DFT results

[LDA] Ni2Al5 (R-3m): mean density of states in a window of roughly ±0.2 eV centred on EF = 0.380 states/eV per atom
[PBEsol] TiPdSi2 (P21/m), (010) surface, 3.5 Å film: mean density of states in a window of roughly ±0.2 eV centred on EF = 0.783 states/eV per atom
[WC] triiron silicide (Fe3Si) (Fm-3m), (110) face, 3.9-Å-thick slab: mean density of states in a window of roughly ±0.2 eV centred on EF = 1.088 states/eV per atom, spin polarisation in the vicinity of the Fermi level = -51.91 %, largest on-site spin moment = 2.718 Bohr magnetons
[BLYP] dimanganese boride (Mn2B) (I4/mcm) (remark: doubtful): mean density of states in a window of roughly ±0.2 eV centred on EF = 0.865 states/eV per atom
[PBEsol] PtNiSi2 (P4mm), (110) surface, 9.2 Å film (remark: doubtful: the cells may differ in a second way, such as a distortion that only some of them made, so their differences needn't come from the stated change): mean density of states in a window of roughly ±0.2 eV centred on EF = 0.214 states/eV per atom
[PBE+D3(BJ)] 4H(b)-tantalum(IV) selenide, 2D slab, 2 layers thick: mean density of states in a window of roughly ±0.2 eV centred on EF = 0.669 states/eV per atom
[r²SCAN] NbScB2 (Pmn21): mean density of states in a window of roughly ±0.2 eV centred on EF = 0.547 states/eV per atom
[PBEsol] Si2C (C2221), (010) surface, 11.0 Å film (remark: doubtful: the cells may differ in a second way, such as a distortion that only some of them made, so their differences needn't come from the stated change): mean density of states in a window of roughly ±0.2 eV centred on EF = 0.235 states/eV per atom
[r²SCAN] NbSiAs (P4/nmm): mean density of states in a window of roughly ±0.2 eV centred on EF = 0.171 states/eV per atom
[PBE] metallic silver (Ag), (001) face, 16.0-Å-thick slab: mean density of states in a window of roughly ±0.2 eV centred on EF = 0.253 states/eV per atom
[PBE] AlNi2Sb(110) surface (Pmm2), 7.2-Å-thick slab: mean density of states in a window of roughly ±0.2 eV centred on EF = 0.491 states/eV per atom
[PBEsol] B2 AgMg(110) surface, 13.9-Å-thick slab: mean density of states in a window of roughly ±0.2 eV centred on EF = 0.361 states/eV per atom